Simulation summary

compound & symmetry & system & method & remark & calculated smallest direct gap [eV] \\
\hline
TiSiO$_4$ (titanium orthosilicate) & #216 & biaxially strained by +1.5% in the (001) plane & LDA & - & 4.018 \\
SiGeO$_4$ & #88 & - & r²SCAN+D3(BJ) & - & 4.510 \\
Pb4STe3 & C2/m & -1.5% uniaxial strain along [010] & PBEsol & - & 0.549 \\
NaCa2SbO & P4/mmm & - & B3PW91 & - & 1.834 \\
ScGaN2 & R-3m & - & r2SCAN & - & 3.301 \\
C$_7$Si & #160 & - & LDA & - & 3.183 \\
AgHTe & P21/m & on the lattice of NaHTe & vdW-DF3-opt2 & doubtful: the gap is so narrow that the bands may be crossed or inverted & 0.489 \\
GaAl2N2P & Cm & +2.4% biaxial strain in the (100) plane, other dimensions held & B3LYP & - & 1.930 \\